Computed values

* La2MgO2Se2 [P-4m2, No. 115], at 600 K: DFT (r2SCAN) median heat-carrier speed in the least thermally conductive direction 1.9 km/s, median lifetime of phonons carrying heat along the worst-conducting direction 19 ps
* S2TeZr [P21/m, No. 11], at 300 K: r2SCAN+rVV10 median heat-carrier speed in the least thermally conductive direction 1.6 km/s, median lifetime of phonons carrying heat along the worst-conducting direction 86 ps
* barium aluminum sulfide (BaAl2S4) [I422, No. 97], at 600 K: r2SCAN+rVV10 median heat-carrier speed in the least thermally conductive direction 1.7 km/s, median lifetime of phonons carrying heat along the worst-conducting direction 4.3 ps
* cobalt zirconium bromide (CoZrBr6) [C2/c, No. 15], at 300 K: r2SCAN+U+rVV10 median vg of heat-carrying phonons along the κ_max direction 1.3 km/s, median heat-carrier lifetime in the most thermally conductive direction 8.5 ps